DFT results

formula & symmetry & system & functional & result \\
\hline
Cd2Mg2SSe5Zn2 & C2, no. 5 & - & TASK & calculated minimum direct energy gap 2.941 eV \\
Sr2ThLi2Se5 & C2/m & - & HSE & volume per atom 26.2 A^3/atom \\
Bi2InOSc & P4/mmm, no. 123 & - & r2SCAN+rVV10 & formation energy per atom -0.76 eV per atom \\
TiZnZr2 & P42/mmc, no. 131 & at the lattice parameters of Zr2TiAu & HSE & DOS near EF (about ±0.2 eV) 0.712 states/eV per atom \\